Computed values

According to HSE06-D3(BJ)//r2SCAN+rVV10, the reaction N-SiH2Cl* + N2H4 → N-SiH2(NHNH2)* + HCl (co-reactant's ligand exchange; following N-H* + SiH2Cl2 → N-SiH2Cl* + HCl; the grafted Si is bonded to one NH of the surface) on β-Si3N4(0001) with 6.0 NH2 and 6.0 NH per nm² (1.50 nm² cell) (remark: r2SCAN+rVV10 missed its lab check on barriers; other bonds change too) has a reverse barrier from the adsorbed products of 0.63 eV and an overall barrier height, largest energy difference between any state and a later, higher one, counting desorption of 1.11 eV. At the rev-vdW-DF2//r2SCAN+rVV10 level, atomic Cl on the bare (001) surface of monoclinic WO3 (coverage 0.92 per nm²) (remark: not checked against measurements) shows an adsorption energy E_ads (negative = exothermic) of -0.68 eV and an E_ads (vs. ½ Cl2) of 0.73 eV. At the r2SCAN+rVV10//rev-vdW-DF2 level, SiH3SiHSiH3 adsorbate on NbSi2(10-12), Si-terminated (remark: the same calculation in rev-vdW-DF2 missed its lab check; some starts fell apart, so it may be short-lived) shows a formation energy with SiH4(g) and H2(g) as reference states of -1.71 eV. At the r2SCAN+rVV10 level, the reaction [C4H9O3P]H* + MoCl5 → [C4H9O3P]MoCl4* + HCl at a full inhibitor layer of butylphosphonic acid (bound by BuPO3H2 + OH* → PC4H10O3* + H2O; 3.4 per nm²) on amorphous SiO2 with 4.1 OH per nm² (1.45 nm² cell) (remark: not checked against measurements; an unconfirmed saddle; one patch of a glass that a learned potential made; the slab has a lower form) shows a TS energy relative to separated reactants of 0.02 eV and a barrier height measured from the adsorbed state of 0.82 eV. At the rev-vdW-DF2 level, the reaction AlH(Cp)* → AlH* + (Cp)* on Al/Co-terminated CoAl(110) (remark: this method missed its lab check) shows a reaction barrier measured from the adsorbed reactant of 0.72 eV. At the B2GP-PLYP-D3(BJ)//ωB97X-D3(BJ) level, the gas-phase dissociative electron attachment e⁻ + Mo(iPr)F5 → Mo(iPr)F4 + F⁻ (remark: not checked against measurements) shows a minimum energy thermochemically required for the reaction at 0 K of 0.00 eV. At the optB88-vdW//rev-vdW-DF2 level, the surface dissociation step Hf(NH2)Cl4* + * → Hf(NH)Cl4* + H* on Hf/N-terminated HfN(100) (remark: the same calculation in rev-vdW-DF2 missed its lab check; the program warned about an electronic state) shows a reaction barrier measured from the adsorbed reactant of 1.41 eV. According to r2SCAN+rVV10, O-deficient, Cr-doped monoclinic Hf0.5Zr0.5O2 (P21/c), 12.5% of cation sites holding Cr and 3.12% of O sites empty for charge neutrality (stress-free, one quasi-random Hf14Zr14Cr4O62 cell) (remark: not checked against measurements) has a smallest pseudocubic lattice constant of 5.066 Å, an intermediate pseudo-cubic cell parameter of 5.184 Å and a longest pseudocubic lattice parameter of 5.217 Å. At the r2SCAN-D4//ωB97X-D3(BJ) level, the polar dissociation of an isolated BeF2 molecule to BeF⁺ and F⁻ by electron impact (remark: not checked against measurements) shows a minimum energy thermochemically required for the reaction at 0 K of 12.84 eV. According to TASK, a Si dangling bond (backed by three Si, a model of the Pb1 centre) near the interface of SiO2 on Si(001) under 1.5% biaxial compression (1.0 Å into the Si from interface 1) (remark: one site in one model; one charge is only metastable; the same calculation in HSE06 failed its lab check) has a +1/0 trap level above the silicon valence band edge of -0.28 eV. At the HSE06-D3(BJ)//r2SCAN+rVV10 level, the reaction MoF6 → MoF5* + F* on amorphous TiO2 surface bearing 4.1 OH groups per nm² (1.46 nm² cell) (remark: not checked against measurements; one patch of a glass that a learned potential made) shows an E(adsorbed products) − E(separated reactants), with the surface annealed of -1.44 eV. At the ωB97M-V//r2SCAN+rVV10 level, the reaction O-H* + HfCp2Me2 → O-Hf(C5H5)2Me* + CH4 (HfCp2Me2 = bis(cyclopentadienyl)dimethylhafnium) at a full inhibitor layer of aniline (bound by aniline + OH* → C6H6N* + H2O; 4.2 per nm²), less one molecule per cell, on amorphous HfO2 surface bearing 6.7 OH groups per nm² (1.19 nm² cell) (remark: not checked against measurements; one patch of a glass that a learned potential made) shows a TS energy relative to separated reactants of 1.26 eV, a barrier height measured from the adsorbed state of 2.18 eV and a transition-state destabilization by the inhibitor (positive if raised), inhibited minus uninhibited surface at their respective best sites of 1.59 eV. According to r²SCAN, cobalt substituting for zirconium in baddeleyite (zirconium oxide) has an on-site magnetic moment of Co in the +2 charge state, integrated over the PAW sphere of 0.81 μB, an on-site magnetic moment of Co in the +1 charge state, integrated over the PAW sphere of 1.28 μB, an on-site magnetic moment of Co in the -1 charge state, integrated over the PAW sphere of 3.02 μB, an on-site magnetic moment of Co in the -2 charge state, integrated over the PAW sphere of 2.69 μB and an on-site magnetic moment of Co in the -3 charge state, integrated over the PAW sphere of 2.06 μB. At the B2GP-PLYP-D3(BJ)//ωB97X-D3(BJ) level, the gas-phase dissociation TiF4(NMe3) → TiF3(NMe3) + F (remark: not checked against measurements) shows a ΔE_diss(0 K) of 5.38 eV. At the ωB97M-V//ωB97X-D3(BJ) level, the gas-phase reaction e + CF3 → CF2 + F⁺ + 2e (remark: not checked against measurements) shows a minimum energy thermochemically required for the reaction at 0 K of 20.96 eV. At the PBEsol level, the Σ5 (210)[001] symmetric tilt grain boundary in rock-salt MgO (remark: not checked against measurements) shows a grain boundary energy of 1.482 J/m2.